{"compound": "Sc_Ru defect 2.1 Å below the Ru(0001) surface", "method": "rev-vdW-DF2", "Δz of Sc from the topmost clean-surface atoms (positive outward) [Å]": -2.01, "Sc off-centering distance [Å]": 0.05, "minimum Sc–Ru interatomic distance [Å]": 2.62, "net Bader charge of Sc [e]": 1.34, "Δr_max (host atoms) [Å]": 0.08}